Calculated properties

WC predicts that EuAl4 (space group I4/mmm) (remark: doubtful) has a DOS within ~0.2 eV of E$_F$ of 0.392 states/eV per atom and an electron spin polarization in an energy window around E$_F$ of 30.12 %.